At the r2SCAN+rVV10 level, In2ZrS3 (P21/m) shows a vibrational free energy (50 K) of 28 meV/atom, a vibrational free energy (100 K) of 21 meV/atom, a vibrational free energy (200 K) of -3 meV/atom, a vibrational free energy (298 K) of -38 meV/atom, a vibrational free energy (600 K) of -189 meV/atom and a vibrational free energy (1000 K) of -449 meV/atom.
At the r2SCAN+U level, Y2NiPdO6 (P2_1/c, No. 14) shows a vibrational free energy (50 K) of 64 meV/atom, a vibrational free energy (100 K) of 62 meV/atom, a vibrational free energy (200 K) of 54 meV/atom, a vibrational free energy (298 K) of 38 meV/atom, a vibrational free energy (600 K) of -48 meV/atom and a vibrational free energy (1000 K) of -217 meV/atom.
According to r2SCAN, CaBi4Si3O13 (P63) has a vibrational free energy (50 K) of 70 meV/atom, a vibrational free energy (100 K) of 68 meV/atom, a vibrational free energy (200 K) of 56 meV/atom, a vibrational free energy (298 K) of 36 meV/atom, a vibrational free energy (600 K) of -58 meV/atom and a vibrational free energy (1000 K) of -238 meV/atom.
According to r2SCAN, SnF4 (I4_1/a, No. 88) has a vibrational free energy (50 K) of 59 meV/atom, a vibrational free energy (100 K) of 57 meV/atom, a vibrational free energy (200 K) of 48 meV/atom, a vibrational free energy (298 K) of 30 meV/atom, a vibrational free energy (600 K) of -61 meV/atom and a vibrational free energy (1000 K) of -239 meV/atom.
At the r2SCAN+rVV10 level, KYTe2 (R-3m, No. 166) shows a vibrational free energy (50 K) of 19 meV/atom, a vibrational free energy (100 K) of 12 meV/atom, a vibrational free energy (200 K) of -15 meV/atom, a vibrational free energy (298 K) of -55 meV/atom, a vibrational free energy (600 K) of -220 meV/atom and a vibrational free energy (1000 K) of -499 meV/atom.
According to r2SCAN, U2ZrS5 (Pnma, No. 62) has a vibrational free energy (50 K) of 35 meV/atom, a vibrational free energy (100 K) of 31 meV/atom, a vibrational free energy (200 K) of 14 meV/atom, a vibrational free energy (298 K) of -14 meV/atom, a vibrational free energy (600 K) of -142 meV/atom and a vibrational free energy (1000 K) of -371 meV/atom.
According to r2SCAN+U, Mg2MnSnO6 (R3, No. 146) has a vibrational free energy (50 K) of 75 meV/atom, a vibrational free energy (100 K) of 74 meV/atom, a vibrational free energy (200 K) of 69 meV/atom, a vibrational free energy (298 K) of 57 meV/atom, a vibrational free energy (600 K) of -14 meV/atom and a vibrational free energy (1000 K) of -163 meV/atom.
At the r2SCAN level, FrOs2O6 (Fd-3m, No. 227) shows a vibrational free energy (50 K) of 60 meV/atom, a vibrational free energy (100 K) of 58 meV/atom, a vibrational free energy (200 K) of 45 meV/atom, a vibrational free energy (298 K) of 24 meV/atom, a vibrational free energy (600 K) of -76 meV/atom and a vibrational free energy (1000 K) of -265 meV/atom.
At the r2SCAN+rVV10 level, Sr2MgSb2 (Cmc2_1, No. 36) shows a vibrational free energy (50 K) of 22 meV/atom, a vibrational free energy (100 K) of 16 meV/atom, a vibrational free energy (200 K) of -10 meV/atom, a vibrational free energy (298 K) of -48 meV/atom, a vibrational free energy (600 K) of -207 meV/atom and a vibrational free energy (1000 K) of -477 meV/atom.
At the r2SCAN level, LaPd (Cmcm) shows a vibrational free energy (50 K) of 14 meV/atom, a vibrational free energy (100 K) of 5 meV/atom, a vibrational free energy (200 K) of -29 meV/atom, a vibrational free energy (298 K) of -74 meV/atom, a vibrational free energy (600 K) of -259 meV/atom and a vibrational free energy (1000 K) of -563 meV/atom.
According to r2SCAN, NiInCr4S8 (F-43m, No. 216) has a vibrational free energy (50 K) of 45 meV/atom, a vibrational free energy (100 K) of 43 meV/atom, a vibrational free energy (200 K) of 31 meV/atom, a vibrational free energy (298 K) of 10 meV/atom, a vibrational free energy (600 K) of -96 meV/atom and a vibrational free energy (1000 K) of -294 meV/atom.
According to r2SCAN, KPtIO6 (P312, No. 149) has a vibrational free energy (50 K) of 70 meV/atom, a vibrational free energy (100 K) of 68 meV/atom, a vibrational free energy (200 K) of 59 meV/atom, a vibrational free energy (298 K) of 42 meV/atom, a vibrational free energy (600 K) of -44 meV/atom and a vibrational free energy (1000 K) of -212 meV/atom.